Calculated properties

r2SCAN on r2SCAN+rVV10 geometries run on amorphous SiO2 surface at a coverage of 4.1 OH per nm², surface O atom (bonded to Si, and to Hf of the adsorbate; 0.1 Å below the adsorbate-free surface's top heavy atom) beside the adsorbed product of the step O-H* + O-Hf(OMe)3* → (O)2Hf(OMe)2* + MeOH (earlier: Hf(OMe)4 monomer binds at O-H and loses OMe as MeOH), areal coverage of 0.69 per square nanometer (remark: one small patch, and a learned potential made the glass; the surface is metastable, as it has a lower form; the product may have lower forms) finished: ground-state q_Bader(O) = -1.46 e, final-state partial charge on O from Bader analysis, including the charge of the core hole = -0.82 e
r2SCAN meta-GGA run on monoclinic HfO2, Ru incorporated on the Hf sublattice (Ru_Hf), charge -2, atom: O with 3 Hf at 2.11 to 2.20 Å and 1 Ru at 2.34 Å, 2.3 Å from the defect finished: O Bader charge q (ground state) = -1.30 e, shift in the QTAIM atomic charge of O from its value in the defect-free crystal = 0.05 e